{"formula": "Hf2Ti4NiSb", "sg": "Pm", "case": "-1.6% biaxial strain in the (100) plane", "xc": "HSE12s", "average DOS within approximately ±0.2 eV of the Fermi level [states/eV per atom]": 0.694, "strain energy [meV/atom]": 6.957, "average in-plane stress (tensile positive) [GPa]": -4.140}
{"formula": "Cd5MgSeTe5", "sg": "P3m1", "xc": "r²SCAN", "volume per atom [Å^3/atom]": 33.8}
{"formula": "TaLaSn2O6", "sg": "R-3", "xc": "AM05", "volume per atom [Å^3/atom]": 15.3}
{"formula": "InPd2Zr2P", "sg": "I-42d", "case": "+1.5% isotropic strain within the (100) plane", "xc": "HSE06", "computed min. direct gap [eV]": 0.634, "median photon energy hν for optical transitions [eV]": 2.771}
{"formula": "Al4CuCo", "sg": "C2/m", "xc": "HSE06", "average DOS within approximately ±0.2 eV of the Fermi level [states/eV per atom]": 0.211}
{"formula": "Pd7Fe2", "sg": "Fmmm", "case": "FM state", "xc": "r²SCAN", "average DOS within approximately ±0.4 eV of the Fermi level [states/eV per atom]": 0.681, "spin polarisation in the vicinity of the Fermi level [%]": -50.98, "maximum local spin moment [μ_B]": 3.430}
{"formula": "CaCoSb2", "sg": "P4/nmm", "xc": "HSE06", "computed band-gap energy [eV]": 0.00}
{"formula": "cesium hydride", "sg": "Fm-3m", "case": "lattice fixed to that of RbH", "xc": "GGA-PBEsol", "ν_VRH": 0.275, "isotropic aggregate VP [km/s]": 2.640, "S-wave velocity of the polycrystalline material [km/s]": 1.471, "Debye temperature from elastic constants [K]": 164.6}
{"formula": "HfCrPt6", "sg": "P4/mmm", "xc": "LDA", "remark": "doubtful: it includes the strain energy of another functional's geometry", "formation energy from the elements [eV atom⁻¹]": -0.65}
{"formula": "NiIrMo", "sg": "P21/m", "xc": "HSE06", "Debye temperature from elastic constants [K]": 402.5}
{"formula": "SbGaO3", "sg": "R3m", "xc": "LDA", "effective mass of electrons [m_e]": 0.33}
{"formula": "NaYO2", "sg": "P63/mmc", "xc": "GGA-PBEsol", "volumetric mass density [g/cm^3]": 3.568, "mean NN distance [Å]": 2.164, "lattice parameter a [Å]": 3.465, "lattice parameter c [Å]": 12.88, "⟨dNN⟩ (Na site, 2-fold coordination) [Å]": 2.125}
{"formula": "FeMoTa2", "sg": "Fm-3m", "xc": "r²SCAN", "K0 [GPa]": 242}
{"formula": "TaHfO4", "sg": "P4/nmm", "case": "pressure: 5 GPa", "xc": "GGA-PBEsol", "remark": "doubtful: the average over energy may be far from the value at the Fermi level itself, and can even change the other way", "average DOS within approximately ±0.4 eV of the Fermi level [states/eV per atom]": 0.643}
{"formula": "AlIr2Ca2", "sg": "Immm", "xc": "PET-OMAD-S (machine-learned potential)", "formation energy from the elements [eV atom⁻¹]": -0.57}
{"formula": "CoNiAgAl3", "sg": "I4/mmm", "xc": "r²SCAN", "lattice parameter a [Å]": 4.054, "lattice parameter c [Å]": 19.04, "volumetric mass density [g/cm^3]": 6.503, "mean NN distance [Å]": 2.509}
{"formula": "Ga7As4Sb3", "sg": "R3", "case": "lattice fixed to that of In7As4Sb3", "xc": "SevenNet-l3i5 (machine-learned potential)", "GH [GPa]": 21.12, "Hill-averaged Young's modulus [GPa]": 46.29, "elastic tensor component C11 [GPa]": 48.66, "elastic tensor component C12 [GPa]": 5.25, "elastic tensor component C13 [GPa]": 3.12, "elastic tensor component C33 [GPa]": 51.50}
{"formula": "C6H23N3NiO7Se", "sg": "P-1", "xc": "vdW-DF-cx", "remark": "doubtful: it includes the strain energy of another functional's geometry", "formation energy from the elements [eV atom⁻¹]": -0.47}
{"formula": "Zr2OsSi2", "sg": "C2/m", "xc": "r2SCAN+rVV10", "volume per atom [Å^3/atom]": 16.9}
{"formula": "HgZrMg", "sg": "P4/nmm", "xc": "r²SCAN", "volumetric mass density [g/cm^3]": 8.126, "mean NN distance [Å]": 2.989, "lattice parameter a [Å]": 3.244, "lattice parameter c [Å]": 12.28, "⟨dNN⟩ (Hg site, 12-fold coordination) [Å]": 3.096}
{"formula": "Ag4Au3", "sg": "Immm", "xc": "EAM (force field)", "lowest zone-centre optic mode frequency (negative when imaginary) [cm^-1]": 34.82}
{"formula": "C6H8N8O8", "sg": "C2/m", "case": "at 4.5 GPa", "xc": "PBEsol+D3", "computed min. direct gap [eV]": 1.208}
{"formula": "CaCu3Si2", "sg": "C2/m", "xc": "r²SCAN", "minimum Cu–neighbor distance d_min [Å]": 2.323}
{"formula": "NbSbTe", "sg": "P4/nmm", "xc": "PET-OMat-S (machine-learned potential)", "remark": "without LO-TO splitting", "highest phonon wavenumber at q = 0 (without LO–TO splitting) [cm^-1]": 213}
{"formula": "TiScCaBaO6", "sg": "F-43m", "xc": "GGA-PBEsol", "average DOS within approximately ±0.2 eV of the Fermi level [states/eV per atom]": 0.595}
{"formula": "K5CsAs2", "sg": "P3m1", "xc": "HSE06", "effective mass of electrons [m_e]": 0.16}
{"formula": "Nb3Au2", "sg": "I4/mmm", "case": "+3% uniaxial strain along [001]", "xc": "OFR2", "average DOS within approximately ±0.2 eV of the Fermi level [states/eV per atom]": 0.717, "strain energy [meV/atom]": 8.507, "longitudinal stress in uniaxial tension (+) or compression (−) [GPa]": 4.994}
{"formula": "AlAg2Ti", "sg": "Fm-3m", "xc": "r²SCAN", "volume per atom [Å^3/atom]": 16.4}
{"formula": "Ti2Ca3O7", "sg": "I4/mmm", "measured": "Ti2Ca3O7 (Cmc21): formation enthalpy -3950.5 kJ/mol (298 K)", "xc": "r2SCAN+rVV10", "remark": "doubtful: it includes the strain energy of another functional's geometry", "formation energy from the elements [eV atom⁻¹]": -3.47}
{"formula": "RuMoNb2", "sg": "P4/mmm", "xc": "GGA-PBEsol", "average DOS within approximately ±0.2 eV of the Fermi level [states/eV per atom]": 0.487}
{"formula": "C20H20S2", "sg": "P-1", "case": "pressure: 1 GPa", "xc": "r2SCAN0", "computed band-gap energy [eV]": 4.18}
{"formula": "Ru4Zr2NbGe2Si2", "sg": "Immm", "xc": "r²SCAN", "volumetric mass density [g/cm^3]": 8.464, "mean NN distance [Å]": 2.522, "lattice parameter a [Å]": 3.854, "b [Å]": 6.739, "lattice parameter c [Å]": 13.31, "⟨dNN⟩ (Nb site, 6-fold coordination) [Å]": 2.772}